Co(iPr-dad)2 adsorbed on Si-terminated CoSi2(111) precovered with 4.0 CH3 per nm², 1.49 nm² cell, iPr-dad: 1,4-diisopropyl-1,4-diazabutadiene / rev-vdW-DF2 / longest intra-adsorbate C-C bond length: 1.53 Å / d_max(Co-N) within the adsorbate: 1.88 Å / d_max(C-N) within the adsorbate: 1.48 Å
amorphous phase of In-Ga-Zn-O with 1:4:1 cation stoichiometry, O atom (bonded to 2 In and 2 Ga at 1.87 to 2.33 Å), melt-quench model no. 5, without defects / r2SCAN (remark: such values missed their lab check; a learned potential made the glass) / NQCC C_Q for ¹⁷O: -2.76 MHz / quadrupole asymmetry parameter η: 0.60
short-circuited Rh(111)/Hf0.5Zr0.5O2(111)/Rh(111) capacitor with the film in the ferroelectric Pca2_1 phase, 6 cation planes thick, ordered alloy, fcc Rh strained to fit the film, abrupt single-domain model, polarization counted from cubic fluorite, with 1/2 O removed for each outermost cation at its top interface, polarized away from the top interface / PBEsol on r²SCAN+rVV10 geometries (remark: the same calculation in HSE06 missed its lab check) / Φ_n (P pointing away from the interface): 1.53 eV / electron SBH at the interface on the head side of the polarization vector: 1.86 eV / Φ_p (P pointing away from the interface): 2.47 eV / E_F − E_V at the interface that the polarisation points towards: 2.15 eV
clean MgO(100) surface, ordered monolayer of the alcohol C4H10O (R-OH → RO* + H*, R = butyl, H* on a surface anion), packing density 4.55 molecules/nm², 2 per supercell / r²SCAN+rVV10 on rev-vdW-DF2 geometries (remark: this kind of calculation missed its lab check; such changes were mostly too negative; protons moved, so the layer isn't quite the equation's product) / surface-dipole contribution to the work function change on coating (vacuum-level step, no band bending): 0.10 eV
a single Zn adatom on Mo(100) / transition-state theory on RPBE with PBEsol's prefactor (remark: the same calculation in r2SCAN+rVV10 missed its lab check on barriers) / site-to-site jump frequency per path along the second-easiest direction at 25 °C: 110 s⁻¹ / site-to-site jump frequency per path along the second-easiest direction at 100 °C: 16000 s⁻¹ / site-to-site jump frequency per path along the second-easiest direction at 250 °C: 4.5e+06 s⁻¹ / site-to-site jump frequency per path along the second-easiest direction at 400 °C: 1e+08 s⁻¹
Hf(CH3)2* → Hf(CH2)(CH3)* + H* on Si-terminated HfSi(210) (b < c < a) / r²SCAN+rVV10//rev-vdW-DF2 (remark: this method puts whole depositions too far uphill) / reaction energy with each species adsorbed separately: 0.47 eV
Ge(100)-(2×1):H,OH with one of each on every dimer and all OH along the same edge of the row, N atom (in C4H13N2Si; bonded to 2 C and Si) of the adsorbed product of the step O-H* + SiH(NMe2)3 → O-SiH(NMe2)2* + HNMe2, 0.78 nm⁻² coverage / r²SCAN+rVV10 (remark: the product may have lower forms) / N–C bond length: 1.45 Å / N–Si bond length: 1.70 Å / z coordinate relative to the highest non-hydrogen atom of the slab without adsorbate: 1.6 Å
one excess W atom in organosilicate low-k dielectric (SiCOH) with 1/4 of bridges as CH2, cell average, taking the minimum-energy configuration from each cell / r2SCAN (remark: not checked against measurements; the glass is a bond-switching model; inside a band) / (3+/2+) level relative to the valence band maximum: -0.58 eV
Al(CH3)3* → Al(CH3)2* + CH3* on Al-terminated RuAl(100) with 6.5 CH3 nm⁻² preadsorbed, supercell area of 1.07 nm² / optB88-vdW//rev-vdW-DF2 (remark: the same calculation in rev-vdW-DF2 missed its lab check on clean surfaces' barriers; the layer rearranges into a higher form than its reference, and a lower one may exist; an adsorbed state may be short-lived; only an estimate, as no saddle converged) / E_a of the reverse step, with the products adsorbed apart as the reference: 0.67 eV
amorphous phase of In-Ga-Zn-O with 1:1:4 cation stoichiometry, O atom (of a hydroxyl; neighbours Zn at 1.99 Å (which has 4 O), Ga at 2.01 Å (4 O), Zn at 2.25 Å (4 O); H at 0.992 Å; 0.99 Å from the defect) at interstitial H (charge +1; as a hydroxyl; nearest metals Zn at 2.4 Å, Ga at 2.4 Å, Zn at 2.6 Å, In at 2.7 Å and Ga at 3.3 Å) / r²SCAN ΔSCF (remark: a learned potential made the glass; includes a lasting rearrangement of the glass; without the cell's charged background, about 0.2 eV higher per unit of positive charge) / O 1s core-level binding energy shift relative to the O average in the defect-free film: 1.62 eV
amorphous phase of In-Ga-Zn-O with 3:2:1 cation stoichiometry, O atom (bonded to 3 In; to 4 In without the defect; 3.94 Å from the defect) at interstitial H (charge +1; as a hydroxyl; nearest metals Ga at 2.5 Å, In at 2.7 Å, Zn at 2.8 Å, Ga at 3.1 Å and In at 3.1 Å) / HSE06 on r²SCAN geometries (remark: such values missed their lab check; a learned potential made the glass; includes a lasting rearrangement of the glass) / NQCC C_Q for ¹⁷O: 4.73 MHz
vacuum-separated Hf0.5Zr0.5O2 (101) slab containing 8 cation planes and constructed from the non-centrosymmetric orthorhombic structure (space group Pca2_1), c as polar axis, alternating Hf and Zr planes, at +1.5% biaxial strain, positive face terminated by 1 OH⁻ and negative face by 1 H⁺ per cell of 38 Å² / one-shot HSE06 on r²SCAN+rVV10 orbitals and geometries (remark: not checked against measurements; sensitive to the arrangement of H; the k-mesh can miss a band edge) / EA (bulk band edge, positive polar face): 2.51 eV / depth of the bulk conduction band minimum below the vacuum level of the negative polar face: 0.98 eV
Y2Si2O7 glass, one H2O molecule / rev-vdW-DF2 on r²SCAN+rVV10 geometries (remark: not checked against measurements; a learned potential made the glass; for the intact gas, which may also react with the glass; in some cells the gas reacts beyond the saddle, or a lower path may be missing, or what the saddle joins is unconfirmed, or the barrier is only a lower bound for its path, or one of the path's saddles is unconfirmed, so the barrier may be too low, or the top is approximate, as no saddle converged) / median E_a for permeation (highest transition state on the easiest route through the glass vs. the free gas, n = 5 cells): 1.36 eV / median diffusion barrier over 5 cells (highest point on the lowest-barrier path through the glass, relative to the lowest-energy site): 2.31 eV
Ga2O3 in the amorphous phase, O atom (bonded to 3 Ga; 2.92 Å from the defect) at an O vacancy holding two H (charge 0; as two H on metals; the missing O was bonded to 3 Ga; nearest metals Ga at 1.7 Å, Ga at 2.1 Å, Ga at 2.9 Å, Ga at 3.2 Å and Ga at 3.5 Å) / r2SCAN (remark: not checked against measurements; a learned potential made the glass; with the core hole its sign may differ) / initial-state O 1s core-level shift (CLS) from the mean O binding energy in the defect-free film: 0.41 eV / initial-state O 1s core-level binding energy shift relative to the same atom in the defect-free structure: 0.04 eV
gas-phase insertion Pt(MeCp)(CH3)3 + SiHCl → Pt(SiHClCH3)(MeCp)(CH3)2 / ωB97X-D3(BJ) / ΔS of reaction at 1 bar and 298 K: -184.1 J/(mol K) / ΣZPE(products) − ΣZPE(reactants): 11.9 kJ mol⁻¹
Zn2SnO4 (P4122) with Ti on 12.5% of the Sn sites (1.5×10²¹ cm⁻³), periodic array of neutral dopants, at the undoped r2SCAN lattice, no spin-orbit coupling / HSE06 on r²SCAN geometries (remark: not checked against measurements; other states lie between the host-like edges) / theoretical E_g between filled and empty bands (doped supercell, sampled k-points): 3.313 eV